DFT results

r2SCAN with HSE06's shift gives amorphous Ag–Si–Se (9 at.% Ag, 25 at.% Si and 66 at.% Se) (remark: a learned potential made the glass) a refractive index at 1550 nm of 2.452.

r2SCAN with HSE06's shift gives amorphous Ge25Se48Te27 (remark: a learned potential made the glass) a refractive index at 1550 nm of 2.830.

r2SCAN with HSE06's shift predicts that amorphous Sn–Ge–Te–S (14 at.% Sn, 47 at.% Ge, 15 at.% Te and 24 at.% S) (remark: a learned potential made the glass) has a refractive index at 1550 nm of 4.390.

r2SCAN with HSE06's shift predicts that amorphous In–Ge–Te (5 at.% In, 23 at.% Ge and 72 at.% Te) (remark: a learned potential made the glass) has a refractive index at 1550 nm of 4.310.

r2SCAN with HSE06's shift gives amorphous Ge35S65 (remark: a learned potential made the glass) a refractive index at 1550 nm of 2.127.

r2SCAN with HSE06's shift predicts that amorphous Ge–As–Se (50 at.% Ge, 19 at.% As and 31 at.% Se) (remark: a learned potential made the glass) has a refractive index at 1550 nm of 4.062.

r2SCAN with HSE06's shift gives amorphous Ge–Sb–Te (23 at.% Ge, 47 at.% Sb and 30 at.% Te) (remark: a learned potential made the glass) a refractive index at 1550 nm of 5.457.

r2SCAN with HSE06's shift gives amorphous Ge–As–Te (24 at.% Ge, 32 at.% As and 44 at.% Te) (remark: a learned potential made the glass) a refractive index at 1550 nm of 4.309.

r2SCAN with HSE06's shift gives amorphous Si–Te (43 at.% Si and 57 at.% Te) (remark: a learned potential made the glass) a refractive index at 1550 nm of 2.974.

r2SCAN with HSE06's shift gives amorphous Si–Sb–Te (29 at.% Si, 22 at.% Sb and 49 at.% Te) (remark: a learned potential made the glass) a refractive index at 1550 nm of 3.768.

r2SCAN with HSE06's shift gives amorphous Sb–Te–Se (23 at.% Sb, 47 at.% Te and 30 at.% Se) (remark: a learned potential made the glass) a refractive index at 1550 nm of 4.523.

r2SCAN with HSE06's shift gives amorphous Ge–As–Te–Se (34 at.% Ge, 10 at.% As, 26 at.% Te and 30 at.% Se) (remark: a learned potential made the glass) a refractive index at 1550 nm of 3.470.

r2SCAN with HSE06's shift gives amorphous As34In6Se60 (remark: a learned potential made the glass) a refractive index at 1550 nm of 2.856.

r2SCAN with HSE06's shift predicts that amorphous Ge47Se53 (remark: a learned potential made the glass) has a refractive index at 1550 nm of 3.315.

r2SCAN with HSE06's shift predicts that amorphous Ge–As–Sb–Se (5 at.% Ge, 14 at.% As, 5 at.% Sb and 76 at.% Se) (remark: a learned potential made the glass) has a refractive index at 1550 nm of 2.771.

r2SCAN with HSE06's shift gives amorphous Ge–Sb–Se (42 at.% Ge, 24 at.% Sb and 34 at.% Se) (remark: a learned potential made the glass) a refractive index at 1550 nm of 4.395.